AlZn<sub>7</sub> (Fm-3m), point defect Ge<sub>Al</sub>, 1 in 4 by PET-OMAD-S (machine-learned potential) → ΔE<sub>sub</sub> 0.33 eV
AuPdPt<sub>4</sub> (P4/mmm), neutral point defect Pt<sub>Au</sub>, 24-atom cell, from the pure elements by BEEF-vdW → formation energy E<sub>f</sub> -0.02 eV
Ga<sub>3</sub>In<sub>3</sub>As<sub>2</sub>Sb<sub>4</sub> (P3m1), neutral point defect In<sub>i</sub>, 36-atom cell, from the pure elements by DFT (PBEsol) (remark: doubtful) → formation energy E<sub>f</sub> 1.28 eV
ordered Bi<sub>4</sub>Se<sub>2.5</sub>S<sub>0.5</sub> (C2/m) by rev-vdW-DF2 → average volume per atom 30.3 A^3/atom
Ga<sub>2</sub>Ni<sub>9</sub>Mo (P4/mmm), neutral point defect V<sub>Ga</sub>, 48-atom cell, from the pure elements by r2SCAN+SOC (remark: doubtful: it includes the strain energy of another functional's geometry) → formation energy E<sub>f</sub> 3.02 eV
Cu<sub>4</sub>Mg<sub>2</sub>Ca (I4/mmm), neutral point defect V<sub>Ca</sub>, 28-atom cell by r2SCAN meta-GGA → density of states within about 0.4 eV of the Fermi energy 0.344 states/eV per atom
ordered AgInSe<sub>0.75</sub>S<sub>1.25</sub> (P1) by DFT (PBEsol) → AgInS<sub>2</sub>–AgInSe<sub>2</sub> mixing energy (Pna21 endmembers as reference) 3.024 meV/atom
RhGaSb (F-43m), Bi substituting for Sb, 1 in 8 by DFT (PBEsol) → density of states within about 0.4 eV of the Fermi energy 0.398 states/eV per atom
TlKRb<sub>2</sub>I<sub>4</sub> (P2/m), neutral point defect V<sub>I</sub> (next to 1 K, 3 Rb and 2 Tl), 32-atom cell, from the pure elements by SOGGA (remark: doubtful: it includes the strain energy of another functional's geometry) → formation energy E<sub>f</sub> 3.32 eV
Sn<sub>3</sub>Ni<sub>2</sub> (R-3c) by r2SCAN meta-GGA → average volume per atom 19.5 A^3/atom
Zn<sub>4</sub>Pd<sub>5</sub>Ta (P4/mmm), neutral point defect V<sub>Zn</sub> (site 1 of 2), 40-atom cell by DFT (PBEsol) → density of states within about 0.4 eV of the Fermi energy 0.340 states/eV per atom
ordered ZnS<sub>0.75</sub>Te<sub>0.25</sub> (Amm2), point defect As<sub>Te</sub>, 1 in 4 by r2SCAN meta-GGA → a 3.846 Å, lattice parameter b 7.877 Å, lattice parameter c 11.24 Å, average distance from the impurity site to the 4 nearest atoms 2.375 Å, change in cell volume per atom -1.935 %
GaAuS<sub>2</sub>(010) surface (Cc), 12.6 Å film by HSE06 hybrid DFT → theoretical lowest direct bandgap 2.685 eV
Zn<sub>2</sub>Cu<sub>2</sub>PdTi<sub>2</sub> (R-3m) by r2SCAN meta-GGA (remark: without LO-TO splitting) → highest-frequency Γ mode without LO–TO splitting 290 cm⁻¹
Ag<sub>2</sub>CaSr<sub>2</sub> (P4/mbm), neutral point defect V<sub>Ca</sub>, 30-atom cell by r2SCAN meta-GGA → average outward relaxation of the first-neighbor shell around the defect 0.201 Å, maximum change in position of a host atom 0.206 Å
spinel nickel germanate, point defect As<sub>Ge</sub>, 1 in 4 by PBEsol+SOC → total spin magnetic moment of the cell 15.02 Bohr magnetons, highest spin magnetic moment among all atomic sites 1.503 Bohr magnetons, magnitude of the largest atomic orbital magnetic moment 0.145 Bohr magnetons
BiLaRb<sub>2</sub>S<sub>4</sub> (P2/m), neutral point defect V<sub>S</sub> (next to 2 Bi and 1 La), 32-atom cell, from the pure elements by MACE-MPA-0 (machine-learned potential) → formation energy E<sub>f</sub> 2.44 eV
ordered Hg<sub>0.2</sub>Mg<sub>0.7</sub>Zn<sub>0.1</sub>Se<sub>0.2</sub>Te<sub>0.8</sub> (Cm) by DFT (PBEsol) → m<sub>h</sub>* (harmonic average over directions) 0.200 m_0, HgZn<sub>4</sub>SeTe<sub>4</sub>–HgMg<sub>4</sub>SeTe<sub>4</sub> mixing energy (R3m endmembers as reference) 1.224 meV/atom
Nb<sub>2</sub>NiS<sub>6</sub> (C2/m), neutral point defect Nb<sub>i</sub>, 27-atom cell, from the pure elements by r2SCAN+rVV10 → formation energy E<sub>f</sub> -1.13 eV
In<sub>2</sub>ZnZr<sub>3</sub> (P4/mmm) by MACE-MPA-0 (machine-learned potential) (remark: without LO-TO splitting) → highest-frequency Γ mode without LO–TO splitting 178 cm⁻¹
Al<sub>2</sub>In<sub>2</sub>N<sub>3</sub>P (Pm), neutral point defect Al<sub>In</sub> (next to 2 N and 2 P), under -2.4% of biaxial strain in the (001) plane (on the ordered crystal's own axes), 32-atom cell, from the pure elements by DFT (PBEsol) → formation energy E<sub>f</sub> -3.02 eV
CdNaSbS<sub>3</sub> (C2/c), neutral point defect V<sub>S</sub> (6-fold site), 24-atom cell by AM05 → theoretical width of the largest electronic gap close to E<sub>F</sub> 0.669 eV, theoretical occupied-unoccupied gap 0.669 eV
VSn2TaTe8 (P2/m) by rev-vdW-DF2 → formation energy -0.20 eV/atom
Sn<sub>2</sub>Ge<sub>3</sub>Si<sub>7</sub> (Cm), point defect As<sub>Ge</sub> (next to 2 Ge and 2 Si), 1 in 9 by MACE-MPA-0 (machine-learned potential) → ΔE<sub>sub</sub> 0.07 eV
GaIn<sub>5</sub>Y<sub>6</sub> (Cmmm) by HSE06 hybrid DFT → theoretical E<sub>gap</sub> 0.00 eV
CsLiHgF6 (P312) by PET-MAD-S 1.6 (machine-learned potential) (remark: without LO-TO splitting) → highest-frequency Γ mode without LO–TO splitting 463 cm⁻¹
RuYSi(100) surface (P4/nmm), 10.4 Å film by HSE06 hybrid DFT → work function Φ 3.66 eV
BiCu<sub>3</sub>O<sub>4</sub> (Pm-3n), neutral point defect H<sub>i</sub>, 32-atom cell, from the pure elements by PET-MAD-S 1.6 (machine-learned potential) → formation energy E<sub>f</sub> 0.44 eV
Pd2AuCu2, (001) film, about 9 Å thick ({110} on the underlying tetragonal axes) by HSE06 hybrid DFT → theoretical E<sub>gap</sub> 0.00 eV
iron trigallide (P4<sub>2</sub>/mnm), point defect Sc<sub>Ga</sub> (2-fold site), 1 in 24 by r2SCAN meta-GGA → a 6.295 Å, lattice parameter c 6.317 Å, average distance from the impurity site to the 2 nearest atoms 2.555 Å, change in cell volume per atom 0.702 %
Mo<sub>5</sub>Ta<sub>4</sub> (I4/mmm), point defect Zr<sub>Ta</sub>, 1 in 12 by r2SCAN meta-GGA → ΔE<sub>sub</sub> 0.68 eV
Hf3Zr2TaN6 (P3m1) by DFT (PBEsol) → density of states within about 0.4 eV of the Fermi energy 0.278 states/eV per atom, Hill shear modulus 171.7 GPa, VRH Young's modulus 429.2 GPa, single-crystal elastic constant C11 546.0 GPa, single-crystal elastic constant C12 152.2 GPa, single-crystal elastic constant C13 153.7 GPa